Simulation summary

Within optB88-vdW//rev-vdW-DF2, Mo/N-terminated β-Mo2N(001) with an adsorbed layer of CH (1.08 nm² cell) (remark: not checked against measurements; the surface itself rearranges) is found to have a ΔEf per adsorbate at 6.5 nm^-2 vs. CH4(g) and H2(g), mean of 0.87 eV, a ΔEf per adsorbate at 7.4 nm^-2 vs. CH4(g) and H2(g), mean of 1.06 eV, a ΔEf per adsorbate at 11.1 nm^-2 vs. CH4(g) and H2(g), mean of 1.52 eV and a ΔEf per adsorbate at 13.0 nm^-2 vs. CH4(g) and H2(g), mean of 1.70 eV. Within HSE06 on r2SCAN geometries, a Ga atom (bonded to 5 O; 3.88 Å from the defect) at interstitial H (charge +1; as a hydroxyl; nearest metals Zn at 2.4 Å, In at 2.7 Å, In at 2.7 Å, In at 2.7 Å and Ga at 3.4 Å) in amorphous In-Ga-Zn-O (In:Ga:Zn = 3:1:2) (remark: such values missed their lab check; a learned potential made the glass) is found to have a NQCC C_Q for Ga-71 of -15.4 MHz. gaseous AlCl(NH2)2 (name: diamidochloroaluminium) was studied in binary-encounter-Bethe (BEB) theory on Hartree-Fock orbitals with an ωB97M-V threshold (remark: not checked against measurements), where its total electron-impact ionization cross section Q_ion(10 eV) equals 0.0272 Å², its total electron-impact ionization cross section Q_ion(12 eV) equals 0.342 Å², its total electron-impact ionization cross section Q_ion(15 eV) equals 1.54 Å², its total electron-impact ionization cross section Q_ion(20 eV) equals 3.99 Å², its total electron-impact ionization cross section Q_ion(30 eV) equals 7.42 Å² and its total electron-impact ionization cross section Q_ion(50 eV) equals 10.2 Å². An O atom (neighbours Ga at 1.86 Å (which has 4 O), Ga at 1.89 Å (5 O), Ga at 2.09 Å (5 O)) in Ga2O3 in the amorphous phase (defect-free, quenched sample 3, 1 eV broadening, energy scale calibrated to ZnO's measured peak) was studied in r2SCAN with half a core hole (remark: such values missed their lab check; a learned potential made the glass), where its photon energy at which the O K-edge absorption cross section first reaches 0.25 Mb equals 532.69 eV, its center of mass of the O K-edge XAS spectrum between 528 and 548 eV equals 538.98 eV, its 1st peak energy in O K-XANES (of 2 peaks) equals 534.5 eV and its O K-edge XAS peak position (peak 2 of 2) equals 538.0 eV. Within DFT-r2SCAN, a Mn_i center in silicon (net spin 4 μB at charge +1 and 3 μB at charge 0) is found to have a ΔQ (+1/0) of 1.14 amu^½ Å and a maximum atomic displacement between charge states +1 and 0 of 0.08 Å. the gas-phase dissociative ionization e⁻ + c-C5F10 → C5F9 (SMILES F[C]1C(F)(F)C(F)(F)C(F)(F)C1(F)F) + F⁺ + 2 e⁻ (parent molecule: decafluorocyclopentane) was studied in PBE0-D3(BJ)//ωB97X-D3(BJ), where its thermodynamic threshold (T = 0 K) equals 22.00 eV. polar orthorhombic (Pca21) ZrO2 with Ga on 6.25% of the cation sites and compensating vacancies on 1.56% of the O sites ((001) film at +1% biaxial strain, one quasi-random Zr30Ga2O63 cell, single domain, axis 1 the long one and 3 along the polarization as counted from fluorite) was studied in DFT-r2SCAN (remark: not checked against measurements), where its e33 piezoelectric coefficient equals -1.41 C/m2, its e31 piezoelectric coefficient equals -2.07 C/m2, its e32 piezoelectric coefficient equals -1.89 C/m2, its e15 piezoelectric coefficient equals -0.37 C/m2 and its e24 piezoelectric coefficient equals 0.92 C/m2. Within ωB97M-V//ωB97X-D3(BJ), SiBr4 + AlCl3 → SiBr3Cl + AlBrCl2 (gas-phase ligand exchange) is found to have a ratio of the Eckart tunneling-corrected to the uncorrected rate constant for the highest TS at 100 °C of 1, a ratio of the Eckart tunneling-corrected to the uncorrected rate constant for the highest TS at 200 °C of 1, a ratio of the Eckart tunneling-corrected to the uncorrected rate constant for the highest TS at 300 °C of 1 and a ratio of the Eckart tunneling-corrected to the uncorrected rate constant for the highest TS at 400 °C of 1. F⁻-induced Nb–N scission under aqueous conditions in the NbO(OH)2-NHNbO(OH)2 cluster model of an oxidized niobium nitride surface (3 further explicit waters, etchant at 1 mol/L, a path on which the metal first binds the new group) was studied in LC-ωPBE-D3(BJ)/SMD//B3LYP-D4 (remark: this method missed its lab check; the vibrations don't confirm a saddle; includes the metal's uptake of water; the metal may hold too few waters; forms with a further bridge, which can be much lower, were left out), where its ΔG_TS2 relative to the free reactants (Nb-N breaking, T = 25 °C) equals -41.3 kJ mol⁻¹. Within B2GP-PLYP-D3(BJ)//ωB97X-D3(BJ), the electron-attachment-induced cleavage of vapor-phase SiF3(O2CH) into neutral SiF2(O2CH) and the atomic fluorine anion (remark: not checked against measurements) is found to have a thermodynamic threshold (T = 0 K) of 3.46 eV. the reaction BH* → B* + H* on Rh(211) was studied in rev-vdW-DF2 (remark: this method missed its lab check; no saddle was found on the path), where its maximum energy along the proposed reaction path, relative to the adsorbed reactant equals 0.00 eV. Al on Zr's site in ZrO2 in Pca21 was studied in DD-RSH-CAM, where its closest aluminum–oxygen distance, charge state +1 equals 1.82 Å, its off-centre displacement of the Al atom at charge +1 equals 0.48 Å, its closest aluminum–oxygen distance, charge state -1 equals 1.89 Å and its off-centre displacement of the Al atom at charge -1 equals 0.25 Å.